Computed values

Crystal, Space group, Case, Theory, Remark, Result
Sr2Ca2Bi2S, "I4/mmm, #139", -, BEEF-vdW, doubtful, CBM effective mass 0.09 m0
Ca6Pd2Ge, "P31m, #157", "neutral C interstitial defect (C_i), 27-atom supercell", DFT (PBEsol), -, largest atomic shift in the host crystal 1.543 Å
LaYRu2Si2, P4mm, "Gd substituting for Y, 1 in 4", DFT (PBEsol), -, ΔE_sub 0.05 eV
SmMnSi, "P4/nmm, #129", -, HSE06 hybrid DFT, -, magnetization M 3.33 μB per atom